{"compound": "MgBiS2Br", "space_group": "C2/m", "method": "r2SCAN meta-GGA", "cell parameter a [Å]": 12.76, "b [Å]": 3.929, "lattice parameter c [Å]": 9.614, "ρ [g/cm^3]": 5.203, "average nearest-neighbor distance [Å]": 2.596, "angle β between the conventional lattice vectors a and c [°]": 91.40}
{"compound": "Ag₃InAl₆", "space_group": "P3̄m1, No. 164", "method": "DFT-LDA", "theoretical VBM–CBM gap [eV]": 0.00}